Calculated properties

According to PBE, a two-dimensional crystal of molybdenum diselenide has a lowest optical phonon at the zone centre (negative if imaginary) of 162.3 cm⁻¹.

At the PET-OMat-S (machine-learned potential) level, tetragonal Ti2CN in P4/mmm shows a lowest optical phonon at the zone centre (negative if imaginary) of 294.8 cm⁻¹.

At the PBEsol level, Mn2OS in P21/m shows a lowest optical phonon at the zone centre (negative if imaginary) of 63.77 cm⁻¹.

At the PBE level, tetragonal PTO in P4mm (uniaxially strained by +1.5% along [100]) shows a lowest optical phonon at the zone centre (negative if imaginary) of 92.95 cm⁻¹.

At the GFN1-xTB (tight binding) level, tetragonal SnSi11 in P-4m2 ((001) in-plane biaxial strain of +3%) shows a lowest optical phonon at the zone centre (negative if imaginary) of 54.09 cm⁻¹.

At the PET-OMat-S (machine-learned potential) level, tetragonal RuVNi2Si8 in P4/mmm shows a lowest optical phonon at the zone centre (negative if imaginary) of -103.8 cm⁻¹.

According to PBE+D3(BJ), rhombohedral MgAl2As2 in R-3m (remark: doubtful) has a lowest optical phonon at the zone centre (negative if imaginary) of 84.19 cm⁻¹.

At the PET-OMat-S (machine-learned potential) level, CdCu3O4 in Pm shows a lowest optical phonon at the zone centre (negative if imaginary) of 46.45 cm⁻¹.